wurtzite AlN alloyed with Mg at 4.17% of the metal sites and O at 4.17% of the non-metal sites, zero pressure, single Al46Mg2N46O2 SQS realization, lowest switching path found with all atoms free to move independently, 48 f.u. / DFT-PBEsol (remark: not checked against measurements) / ferroelectric switching energy barrier: 83.8 meV per formula unit
Cl-terminated (-111) surface of monoclinic HfO2 with 9.2 Cl atoms per nm², reaction Hf* + Cl* + HNMe2(g) → Hf(NMe2)* + HCl(g) at a top Hf atom (originally bonded to 4 O and 3 Cl), simulation cell with a 1.31 nm² cross-section parallel to the surface / r2SCAN+rVV10 (remark: not checked against measurements; includes the strain of a crowded layer; may include a rearrangement of the surface) / reaction energy ΔE for taking up the ligand: 0.49 eV
one Na atom on free-standing graphene with a trivacancy / r2SCAN+rVV10 (remark: not checked against measurements) / out-of-plane migration barrier through the layer from the landing site: 1.77 eV
compacted SiO2 glass, one CO molecule / r2SCAN+rVV10 (remark: not checked against measurements; the glass is a bond-switching model) / E(host + gas) − E(host) − E(free gas) at the most stable site (median of 5 cells): -0.10 eV / solution energy E_sol including ZPE at the lowest-energy site (vs. the free gas, negative = bound, median of 5 cells): -0.05 eV
Ge–Ge bond oxidation in GeH(GeH3)(OH)-GeH3 (a germanium cluster model) by H2O2 in aqueous solution, extra explicit H2O: 3, etchant: 1 M, path: alternative to the lowest found, mechanism: one-step oxidation / r2SCAN-D4/SMD//B3LYP-D4 (remark: this method missed its lab check; ωB97M-V's barriers for Ge and SiGe are far above those from measured etch rates) / Gibbs energy of activation at 25 °C taken as the largest increase from the reactants or any preceding minimum: 92.1 kJ/mol
w-aluminum nitride, B interstitial (B(i)), q = +1, defect density 1×10²⁰ cm⁻³, without phonon-carrier scattering, orientational average / HSE06 (partly with r2SCAN force constants) + T-matrix and Boltzmann transport (remark: the same calculation in r2SCAN missed its lab check on dopants that give free carriers; the defect's scattering is probably a little low) / phonon thermal conductivity at 300 K including only the defect's force-constant perturbation and not its mass: 172 W/m·K
gaseous SnH3(NMe2)⁻, doublet, anion of: (dimethylamido)trihydridotin / ωB97X-D3(BJ) (remark: the ion is at best metastable) / max. Hirshfeld spin on one terminal H atom at the central Sn: 0.18 / Hirshfeld ρ_spin(NMe₂): 0.28
bare Cu(100) substrate, ordered monolayer of the phosphonic acid C18H39O3P (R-PO(OH)2 → RPO3H* + ½ H2, R = octadecyl), grafting density 5.26 molecules/nm², 2 per simulation cell / optB88-vdW on rev-vdW-DF2 geometries (remark: not checked against measurements; noisy by about 0.05 eV) / substrate work function before coating: 4.83 eV